[r2SCAN+rVV10] zirconium silicon oxynitride glass (Si/(Zr+Si) = 0.33, N/(N+O) = 0.22) (remark: a learned potential made the glass): κ_min (Cahill-Pohl, 300 K) = 1.1 W/(m K), glass-limit thermal conductivity from Cahill's formula for T ≫ Θ_D = 1.3 W/(m K), longitudinal wave velocity = 6.06 km/s, transverse sound velocity v_t = 3.22 km/s
[r2SCAN+rVV10] amorphous Si₅₀C₅₀ (at.%, ρ = 2.539 g/cm³) (remark: a learned potential made the glass; the glass is under strong stress): κ_min (Cahill-Pohl, 300 K) = 1.5 W/(m K), glass-limit thermal conductivity from Cahill's formula for T ≫ Θ_D = 2.3 W/(m K), longitudinal wave velocity = 9.78 km/s, transverse sound velocity v_t = 6.39 km/s
[r2SCAN+rVV10] amorphous Ge₁₇Se₅₅S₂₈ (remark: a learned potential made the glass; its conductivities tend to be high): κ_min (Cahill-Pohl, 300 K) = 0.24 W/(m K), glass-limit thermal conductivity from Cahill's formula for T ≫ Θ_D = 0.25 W/(m K), longitudinal wave velocity = 2.08 km/s, transverse sound velocity v_t = 1.09 km/s
[r2SCAN+rVV10] amorphous Ta47Lu27Hf26 oxide (remark: a learned potential made the glass): κ_min (Cahill-Pohl, 300 K) = 0.79 W/(m K), glass-limit thermal conductivity from Cahill's formula for T ≫ Θ_D = 0.85 W/(m K), longitudinal wave velocity = 4.13 km/s, transverse sound velocity v_t = 2.23 km/s
[r2SCAN+rVV10] amorphous Si₀.₆₆Al₀.₃₄O₀.₅₆₃N₀.₈₄₅ (remark: a learned potential made the glass): κ_min (Cahill-Pohl, 300 K) = 1.5 W/(m K), glass-limit thermal conductivity from Cahill's formula for T ≫ Θ_D = 2.1 W/(m K), longitudinal wave velocity = 8.99 km/s, transverse sound velocity v_t = 5.13 km/s
[r2SCAN+rVV10] amorphous (ZnO)₀.₇₁(In₂O₃)₀.₁₅₅(Ga₂O₃)₀.₁₃₅ (remark: a learned potential made the glass): κ_min (Cahill-Pohl, 300 K) = 0.92 W/(m K), glass-limit thermal conductivity from Cahill's formula for T ≫ Θ_D = 1.0 W/(m K), longitudinal wave velocity = 4.92 km/s, transverse sound velocity v_t = 2.51 km/s
[r2SCAN+rVV10] amorphous Si67Al33 oxynitride with 37% N (remark: a learned potential made the glass): κ_min (Cahill-Pohl, 300 K) = 1.4 W/(m K), glass-limit thermal conductivity from Cahill's formula for T ≫ Θ_D = 1.9 W/(m K), longitudinal wave velocity = 8.13 km/s, transverse sound velocity v_t = 4.64 km/s
[r2SCAN+rVV10] amorphous 59SnO₂·15.6Ga₂O₃·13.9SiO₂·11.6ZnO (remark: a learned potential made the glass): κ_min (Cahill-Pohl, 300 K) = 1.0 W/(m K), glass-limit thermal conductivity from Cahill's formula for T ≫ Θ_D = 1.2 W/(m K), longitudinal wave velocity = 5.38 km/s, transverse sound velocity v_t = 2.87 km/s
[r2SCAN+rVV10] amorphous C56B35H9 at 2.450 g/cm³ (remark: a learned potential made the glass): κ_min (Cahill-Pohl, 300 K) = 1.9 W/(m K), glass-limit thermal conductivity from Cahill's formula for T ≫ Θ_D = 4.2 W/(m K), longitudinal wave velocity = 13.0 km/s, transverse sound velocity v_t = 7.63 km/s
[r2SCAN+rVV10] amorphous In74W18Zn8 oxide (remark: a learned potential made the glass): κ_min (Cahill-Pohl, 300 K) = 0.81 W/(m K), glass-limit thermal conductivity from Cahill's formula for T ≫ Θ_D = 0.88 W/(m K), longitudinal wave velocity = 4.41 km/s, transverse sound velocity v_t = 2.25 km/s
[r2SCAN+rVV10] amorphous 58ZnO·30SiO₂·12WO₃ (remark: a learned potential made the glass): κ_min (Cahill-Pohl, 300 K) = 0.87 W/(m K), glass-limit thermal conductivity from Cahill's formula for T ≫ Θ_D = 0.96 W/(m K), longitudinal wave velocity = 4.67 km/s, transverse sound velocity v_t = 2.46 km/s
[r2SCAN+rVV10] amorphous Sb19S81 (remark: a learned potential made the glass; its conductivities tend to be high): κ_min (Cahill-Pohl, 300 K) = 0.30 W/(m K), glass-limit thermal conductivity from Cahill's formula for T ≫ Θ_D = 0.31 W/(m K), longitudinal wave velocity = 2.43 km/s, transverse sound velocity v_t = 1.30 km/s
[r2SCAN+rVV10] amorphous Ge₁₀Sb₂₅Te₁₀Se₅₅ (remark: a learned potential made the glass; its conductivities tend to be high): κ_min (Cahill-Pohl, 300 K) = 0.25 W/(m K), glass-limit thermal conductivity from Cahill's formula for T ≫ Θ_D = 0.25 W/(m K), longitudinal wave velocity = 2.11 km/s, transverse sound velocity v_t = 1.16 km/s
[r2SCAN+rVV10] amorphous Si₄₈B₂₇N₂₅ (ρ = 2.576 g/cm³) (remark: a learned potential made the glass): κ_min (Cahill-Pohl, 300 K) = 1.4 W/(m K), glass-limit thermal conductivity from Cahill's formula for T ≫ Θ_D = 2.0 W/(m K), longitudinal wave velocity = 8.98 km/s, transverse sound velocity v_t = 5.12 km/s
[r2SCAN+rVV10] amorphous In₂₀Ge₃₇Se₄₃ (remark: a learned potential made the glass; its conductivities tend to be high): κ_min (Cahill-Pohl, 300 K) = 0.40 W/(m K), glass-limit thermal conductivity from Cahill's formula for T ≫ Θ_D = 0.41 W/(m K), longitudinal wave velocity = 3.13 km/s, transverse sound velocity v_t = 1.69 km/s
[r2SCAN+rVV10] amorphous 29.9La₂O₃·45.5SiO₂·24.7TiO₂ (remark: a learned potential made the glass): κ_min (Cahill-Pohl, 300 K) = 0.87 W/(m K), glass-limit thermal conductivity from Cahill's formula for T ≫ Θ_D = 0.97 W/(m K), longitudinal wave velocity = 5.04 km/s, transverse sound velocity v_t = 2.53 km/s
[r2SCAN+rVV10] amorphous 47.3ZnO·22.9Al₂O₃·19.8In₂O₃·9.9Ga₂O₃ (remark: a learned potential made the glass): κ_min (Cahill-Pohl, 300 K) = 1.0 W/(m K), glass-limit thermal conductivity from Cahill's formula for T ≫ Θ_D = 1.2 W/(m K), longitudinal wave velocity = 5.63 km/s, transverse sound velocity v_t = 2.88 km/s
[r2SCAN+rVV10] amorphous Si₁₈C₈₂ (ρ = 2.931 g/cm³) (remark: a learned potential made the glass): κ_min (Cahill-Pohl, 300 K) = 1.8 W/(m K), glass-limit thermal conductivity from Cahill's formula for T ≫ Θ_D = 3.6 W/(m K), longitudinal wave velocity = 12.4 km/s, transverse sound velocity v_t = 7.33 km/s
[r2SCAN+rVV10] amorphous Si21Te79 (remark: a learned potential made the glass; its conductivities tend to be high): κ_min (Cahill-Pohl, 300 K) = 0.23 W/(m K), glass-limit thermal conductivity from Cahill's formula for T ≫ Θ_D = 0.23 W/(m K), longitudinal wave velocity = 2.16 km/s, transverse sound velocity v_t = 1.18 km/s
[r2SCAN+rVV10] amorphous 73.7HfO₂·11.7Ta₂O₅·14.5SiO₂ (remark: a learned potential made the glass): κ_min (Cahill-Pohl, 300 K) = 0.85 W/(m K), glass-limit thermal conductivity from Cahill's formula for T ≫ Θ_D = 0.93 W/(m K), longitudinal wave velocity = 4.52 km/s, transverse sound velocity v_t = 2.38 km/s
[r2SCAN+rVV10] amorphous Si₇₆C₆H₁₈ (at.%, ρ = 2.363 g/cm³) (remark: a learned potential made the glass; the alloy has partly unmixed): κ_min (Cahill-Pohl, 300 K) = 1.2 W/(m K), glass-limit thermal conductivity from Cahill's formula for T ≫ Θ_D = 1.4 W/(m K), longitudinal wave velocity = 7.63 km/s, transverse sound velocity v_t = 4.27 km/s
[r2SCAN+rVV10] amorphous Si₂₀Te₂₇S₅₃ (remark: a learned potential made the glass; its conductivities tend to be high): κ_min (Cahill-Pohl, 300 K) = 0.28 W/(m K), glass-limit thermal conductivity from Cahill's formula for T ≫ Θ_D = 0.28 W/(m K), longitudinal wave velocity = 2.38 km/s, transverse sound velocity v_t = 1.27 km/s
[r2SCAN+rVV10] amorphous 29ZrO₂·28TiO₂·23SrO·20SiO₂ (remark: a learned potential made the glass): κ_min (Cahill-Pohl, 300 K) = 0.98 W/(m K), glass-limit thermal conductivity from Cahill's formula for T ≫ Θ_D = 1.1 W/(m K), longitudinal wave velocity = 5.41 km/s, transverse sound velocity v_t = 2.91 km/s
[r2SCAN+rVV10] amorphous Ge₁₅As₁₆Te₆₉ (remark: a learned potential made the glass; its conductivities tend to be high): κ_min (Cahill-Pohl, 300 K) = 0.24 W/(m K), glass-limit thermal conductivity from Cahill's formula for T ≫ Θ_D = 0.24 W/(m K), longitudinal wave velocity = 2.18 km/s, transverse sound velocity v_t = 1.18 km/s
[r2SCAN+rVV10] amorphous Ga63Zn32Mg5 oxide (remark: a learned potential made the glass): κ_min (Cahill-Pohl, 300 K) = 0.99 W/(m K), glass-limit thermal conductivity from Cahill's formula for T ≫ Θ_D = 1.1 W/(m K), longitudinal wave velocity = 5.17 km/s, transverse sound velocity v_t = 2.75 km/s
[r2SCAN+rVV10] amorphous Si76Ba14Al10 oxynitride with 16% N (remark: a learned potential made the glass): κ_min (Cahill-Pohl, 300 K) = 0.98 W/(m K), glass-limit thermal conductivity from Cahill's formula for T ≫ Θ_D = 1.1 W/(m K), longitudinal wave velocity = 5.43 km/s, transverse sound velocity v_t = 3.15 km/s
[r2SCAN+rVV10] amorphous Ge₃₈Te₂₂Se₄₀ (remark: a learned potential made the glass; its conductivities tend to be high): κ_min (Cahill-Pohl, 300 K) = 0.27 W/(m K), glass-limit thermal conductivity from Cahill's formula for T ≫ Θ_D = 0.28 W/(m K), longitudinal wave velocity = 2.31 km/s, transverse sound velocity v_t = 1.28 km/s
[r2SCAN+rVV10] amorphous 62.2SiO₂·26.7GeO₂·11.1Al₂O₃ (remark: a learned potential made the glass): κ_min (Cahill-Pohl, 300 K) = 0.91 W/(m K), glass-limit thermal conductivity from Cahill's formula for T ≫ Θ_D = 1.0 W/(m K), longitudinal wave velocity = 5.01 km/s, transverse sound velocity v_t = 2.96 km/s
[r2SCAN+rVV10] lanthanum aluminum oxynitride glass (Al/(La+Al) = 0.48, N/(N+O) = 0.18) (remark: a learned potential made the glass): κ_min (Cahill-Pohl, 300 K) = 0.87 W/(m K), glass-limit thermal conductivity from Cahill's formula for T ≫ Θ_D = 0.97 W/(m K), longitudinal wave velocity = 5.21 km/s, transverse sound velocity v_t = 2.69 km/s
[r2SCAN+rVV10] amorphous Si₀.₈₁Al₀.₁₉O₀.₇₆₂N₀.₇₆₂ (remark: a learned potential made the glass): κ_min (Cahill-Pohl, 300 K) = 1.4 W/(m K), glass-limit thermal conductivity from Cahill's formula for T ≫ Θ_D = 1.9 W/(m K), longitudinal wave velocity = 8.38 km/s, transverse sound velocity v_t = 4.88 km/s
[r2SCAN+rVV10] amorphous Al34Ti13Te53 oxide (remark: a learned potential made the glass): κ_min (Cahill-Pohl, 300 K) = 0.77 W/(m K), glass-limit thermal conductivity from Cahill's formula for T ≫ Θ_D = 0.83 W/(m K), longitudinal wave velocity = 4.05 km/s, transverse sound velocity v_t = 2.34 km/s
[r2SCAN+rVV10] amorphous 32.5Y₂O₃·39.7ZrO₂·27.8HfO₂ (remark: a learned potential made the glass): κ_min (Cahill-Pohl, 300 K) = 0.95 W/(m K), glass-limit thermal conductivity from Cahill's formula for T ≫ Θ_D = 1.1 W/(m K), longitudinal wave velocity = 5.35 km/s, transverse sound velocity v_t = 2.79 km/s